Simulation summary

Within r2SCAN meta-GGA, Ga2MoTi3 (P4/mmm) is found to have a formation enthalpy of -0.44 eV per atom.
A zinc atom occupying a copper lattice site in Cu2F8Mg (I422) (1 in every 8 substituted) was studied in mBEEF (remark: doubtful), where its computed largest energy gap near the Fermi level equals 1.121 eV.
Al2AsGa4Sb5(100) (C2) (19.2 Å slab) was studied in r2SCAN meta-GGA, where its surface energy σ equals 0.62 J m⁻².
Within DFT (PBEsol), BeN2OSr3(110) (P4/mmm) (13.2 Å slab) is found to have an EA of 1.93 eV.